Computed values

At the HSE06 level, an O–H defect pair (O_{As}–H_{i}) in GaAs (charge +1, spin 1/2, about Cs symmetry, nucleus: As with 4 Ga at 2.43 to 2.45 Å, 2.43 Å from the atom with the most spin, mean of 2 alike) (remark: this charge is never the stable one; the isotropic part lacks core polarization; in a test radical the isotropic part was over 25% off the all-electron value) shows a principal ⁷⁵As hyperfine value (smallest in size) of 25.4 MHz, a principal ⁷⁵As hyperfine value (middle in size) of 29.5 MHz and a principal ⁷⁵As hyperfine value (largest in size) of 77.6 MHz.